DFT results

With DFT-LDA, we obtain for AgCu2LiBa4As4 (Cm, No. 8) (remark: doubtful: it includes the strain energy of another functional's geometry) a mixing energy relative to Ba2LiCuAs2 and Ba2CuAgAs2 in the Amm2 structure of -8.972 meV per atom.